Simulation summary

[r2SCAN+rVV10] As₂Se₃ with an amorphous structure, reaction As-Se + NH3 → As-NH2 + H-Se of one molecule with one As-Se bond, at one 2.43 Å bond picked for a low transition state and for a low product, with the attacked As bonded to 3 Se, and the leaving Se to 2 As at an angle of 91° to the bond, with the molecule beside it, before it reacts (remark: a learned potential made the glass): net atomic charge on the attacked As (Bader) = 0.50 e, Bader charge on the leaving Se atom = -0.38 e, partial charge (Bader) on the molecule's N = -1.23 e, Bader charge on the transferred H atom = 0.44 e